| Crystal | Space group | Case | Theory | Remark | Result | observed |
|---|---|---|---|---|---|---|
| a free-standing (111) film of 5 cation layers cut from non-polar orthorhombic (Pbcn) ZrO2 | - | indexed on a 5.0 × 5.6 × 5.2 Å cell, with 1 HF taken up on each face per 48 Å² cell | one-shot HSE06 on r2SCAN+rVV10 orbitals and geometries | not checked against measurements; the Pbcn crystal isn't quite a minimum; it may have no barrier to the lower form; only metastable | surface energy σ (mean of both faces, relative to the crystal and free HF at 0 K) 0.56 J/m2; relative energy ΔE taking the bulk m-phase (P21/c) and isolated HF at 0 K as zero 278.6 meV per cation | - |
| polar o-HfO<sub>2</sub> (010) (bulk Pmn2_1, free-standing slab, 6 cation layers) | - | H<sub>2</sub>O adsorbed on both surfaces at 1 per 26 Å² each, indexed to lattice parameters 3.4, 5.1 and 3.8 Å | one-shot HSE06 on r2SCAN+rVV10 orbitals and geometries | the same calculation in r2SCAN+rVV10 missed its lab check | surface energy σ (mean of both faces, relative to the crystal and free H2O at 0 K) 0.40 J/m2; reaction energy per H<sub>2</sub>O taken up by the bare film (negative if exothermic) -0.762 eV | - |
| free-standing brookite TiO<sub>2</sub> nanosheet with (001) faces and 6 cation layers | - | indexed with a = 9.2 Å, b = 5.4 Å, c = 5.1 Å, 1 × (O → 2 Cl) per 50 Å² surface cell on each side | r2SCAN+rVV10 | not checked against measurements | surface energy σ (mean of both faces, relative to the crystal and free HCl and H2O at 0 K) 0.78 J/m2; ΔE<sub>rxn</sub> per O exchanged for 2 Cl (clean-slab reference, HCl consumed, H<sub>2</sub>O formed, negative if favored) -1.935 eV; abs(E<sub>vac</sub>(top face) − E<sub>vac</sub>(bottom face)) 0.00 eV; IE shift vs. bare film (from bulk E<sub>v</sub>, avg. of both faces) 1.06 eV | - |
| Ir (320) surface | Fm-3m | stepped surface with (110) terraces, unreconstructed | r2SCAN+rVV10 on rescaled PBEsol geometries | not checked against measurements | surface energy σ 3.64 J/m2 | - |
| free-standing α-PbO<sub>2</sub>-type (Pbcn) SnO<sub>2</sub>(001) slab with 10 cation layers | - | Miller indices referred to a 4.7 × 5.7 × 5.2 Å cell, clean surface | one-shot HSE06 on r2SCAN+rVV10 orbitals and geometries | not checked against measurements | surface energy σ (mean of both faces) 1.55 J/m2; E − E<sub>bulk</sub>(rutile, P42/mnm) 322.2 meV per cation; parent-crystal energy referenced to the bulk P42/mnm rutile phase 59.5 meV per cation | - |
| a free-standing (001) film of 2 cation layers cut from monoclinic (P21/c) Hf0.5Zr0.5O2 | - | Hf and Zr in alternate planes, with 2 H2O taken up on each face per 27 Å² cell | r2SCAN on r2SCAN+rVV10 geometries | the same calculation in r2SCAN+rVV10 missed its lab check | surface energy σ (mean of both faces, relative to the crystal and free H2O at 0 K) -0.09 J/m2 | - |
| β-Ga<sub>2</sub>O<sub>3</sub>(001) slab in vacuum (6 cation layers, bulk space group C2/m) | - | Miller indices referred to a 12.2 × 3.0 × 5.8 Å cell, under -2% biaxial strain, clean surfaces | one-shot HSE06 on r2SCAN+rVV10 orbitals and geometries | not checked against measurements | surface energy σ (mean of both faces, relative to the equally strained crystal) 1.43 J/m2; energy relative to the bulk β (C2/m) phase without strain 294.2 meV per cation | - |
| Co (3-1-20) surface | P6<sub>3</sub>/mmc | non-reconstructed, misoriented from (10-10), terraces capped by a narrowly spaced plane pair, second most energetically favorable edge termination at the PBEsol level, its lowest-coordination site being Co with 5 nearest neighbors | LDA on rescaled PBEsol geometries | not checked against measurements | surface energy σ 3.54 J/m2 | Co (Fm-3m): mean surface energy 2.282 J/m² (high temperature, near melting point) |
| a free-standing (10-11) film of 6 cation layers cut from hexagonal (P-3m1) La2O3 | - | indexed on a 3.9 × 3.9 × 6.1 Å cell, 2×1 cell, with 5 H2O taken up on each face per 55 Å² cell | LDA on r2SCAN+rVV10 geometries | the same calculation in r2SCAN+rVV10 missed its lab check | surface energy σ (mean of both faces, relative to the crystal and free H2O at 0 K) -1.16 J/m2; reaction energy per H<sub>2</sub>O taken up by the bare film (negative if exothermic) -1.692 eV | - |
| W (211) surface | Im-3m | unreconstructed surface | LDA on rescaled PBEsol geometries | not checked against measurements | surface energy σ 3.86 J/m2 | W (bcc, Im-3m): mean surface energy 2.8 J/m² |
| 6-cation-layer CeO<sub>2</sub>(100) slab (fluorite, Fm-3m) in vacuum | - | 1 HF(ads) per side per cell, cell area 29 Å² | PBEsol on r2SCAN+rVV10 geometries | not checked against measurements | surface energy σ (mean of both faces, relative to the crystal and free HF at 0 K) 0.48 J/m2; excess energy over bulk cubic fluorite (Fm-3m) and gas-phase HF at 0 K 146.6 meV per cation; reaction energy per HF taken up by the bare film (negative if exothermic) -2.132 eV | - |
| free-standing α-PbO<sub>2</sub>-type (Pbcn) GeO<sub>2</sub>(100) slab with 6 cation layers | - | H<sub>2</sub>O adsorbed on both surfaces at 1 per 25 Å² each, indexed to lattice parameters 4.3, 5.3 and 4.8 Å | r2SCAN+rVV10 | this method missed its lab check | surface energy σ (mean of both faces, relative to the crystal and free H2O at 0 K) 0.69 J/m2; reaction energy per H<sub>2</sub>O taken up by the bare film (negative if exothermic) -2.233 eV | - |
| NiSi<sub>2</sub> (375) surface | - | fluorite structure, unreconstructed, vicinal to (111), terraces terminated by a complete Si-Ni-Si trilayer, most stable edge termination in PBEsol at mid-range chemical potentials, lowest-coordinated atom 5-fold Si, Si excess of 1 per period relative to bulk plus terraces | PBEsol | not checked against measurements | surface energy σ (chemical potentials midway between the pure elements' limits) 1.45 J/m2 | - |
| (100)-cut slab of B1-AlN (Fm-3m) with 8 cationic layers and vacuum on both sides | - | 2×2 slab, coverage of 3 H<sub>2</sub>O per 32 Å² on each face | r2SCAN on r2SCAN+rVV10 geometries | the same calculation in r2SCAN+rVV10 missed its lab check; it may have no barrier to the lower form; only metastable | surface energy σ (mean of both faces, relative to the crystal and free H2O at 0 K) -1.26 J/m2; reaction energy per H<sub>2</sub>O taken up by the bare film (negative if exothermic) -1.895 eV | - |
| (110)-cut slab of B1-GaN (Fm-3m) with 10 cationic layers and vacuum on both sides | - | 2×2 slab, coverage of 5 H<sub>2</sub>O per 50 Å² on each face | one-shot HSE06 on r2SCAN+rVV10 orbitals and geometries | the same calculation in r2SCAN+rVV10 missed its lab check | surface energy σ (mean of both faces, relative to the crystal and free H2O at 0 K) -2.23 J/m2 | - |